Calculations on AlNbTe2Br5 (space group C2/m) with hybrid DFT (HSE06) yield a calculated electronic band gap of 1.3 eV.